Calculated properties

formula & space group & system & theory & remark & result \\
\hline
triclinic Ga2Si2S3O3 & P1, #1 & at the lattice parameters of Al2Si2S3O3 & r2SCAN & - & nearest-neighbor distance averaged over all atoms 1.857 Å; average Ga-site bond length (3 nearest neighbors) 2.012 Å \\
hexagonal InPt3 & P6_3/mmc, #194 & - & r2SCAN & - & ρ(300 K) 38.5 μΩ-cm \\
orthorhombic CsFr3Br4Cl4 & Amm2, #38 & - & r2SCAN & doubtful & hole effective mass (harmonic mean over directions) 1.435 m_0 \\
tetragonal HgNa2O2 & I4/mmm, #139 & uniaxially strained by -1% along [100] & PET-OMAD-S+D3(BJ) (machine-learned potential) & - & energy relative to the unstrained structure 0.335 meV atom⁻¹; uniaxial stress σ (positive in tension) -0.710 GPa \\
AlB4N5 & I-4 & +1.5% biaxial strain in the (001) plane & PET-MAD-S 1.6 (machine-learned potential) & - & cell volume per atom 6.8 Å³/atom \\
CrB-type YSi & - & uniaxially strained by -4.5% along [010] & r2SCAN & - & cell volume per atom 21.0 Å³/atom \\
tetragonal Sn2NbTa2 & P4/mbm, #127 & - & PET-OMAD-S (machine-learned potential) & - & cell volume per atom 19.3 Å³/atom \\
tetragonal AlLi2H5 & P4/mmm, #123 & - & r2SCANh & - & computed smallest direct gap 3.261 eV \\